Al2InN3 [I-4m2], -1.5% [110] uniaxial strain by DFT (PBEsol) → energy relative to the unstrained cell 1.256 meV/atom, uniaxial stress, positive in tension -2.094 GPa
HRhTe2 [Pmn2_1] by r²SCAN+D3(BJ) → lowest optical phonon at the zone centre (negative if imaginary) 37.01 cm⁻¹
Al2AgLi [P4/mmm] by HSEsol → calculated band gap 0.00 eV
Mg2Zn2S3Te [P3m1], at 6 GPa by hybrid DFT (HSE06) → calculated smallest direct gap 1.179 eV
Mg2Sb2O7 [C2/m] by r²SCAN+D3(BJ)-ATM → energy of formation -2.00 eV per atom
WRu2Cu [Fm-3m] by PET-OMat-S (machine-learned potential) → elastic constant C44 133.2 GPa, Poisson's ratio (Hill average) 0.365
AlPt2TiSr [I-4m2] by DFT (r2SCAN) → volume 20.2 Å³ per atom
AlBN2 [P3m1], P = 2.5 GPa by WC → volume 8.2 Å³ per atom
BBr3 (tribromoborane) [P6_3/m] by rVV10 (remark: without LO-TO splitting) → top optical phonon 749 cm⁻¹
Cs2BrClF2 [I4mm] by hybrid DFT (HSE06) → lattice constant a 4.297 Å, lattice constant c 20.35 Å, density 3.704 g/cm³, mean distance to the nearest neighbour 2.554 Å, mean distance from Cl to its nearest neighbour 2.222 Å
L12 AuPd3 by DFT (r2SCAN) → energy of formation -0.06 eV per atom
MgK2GeS4 [I-42m] by r²SCAN+D3(BJ)-ATM (remark: doubtful) → hole mass (harmonic mean over directions) 1.041 m_e
CdHfNAs [R-3m] by HISS → calculated band gap 0.00 eV
Ga4PAsSb2 [R3m] by SevenNet-l3i5 (machine-learned potential) → volume 25.6 Å³ per atom
Ta2Nb2GeSi [P4mm] by hybrid DFT (HSE06) → volume 16.8 Å³ per atom
GaAl4N5 [I4/m], at 16 GPa by DFT (PBEsol) (remark: without LO-TO splitting) → top optical phonon 741 cm⁻¹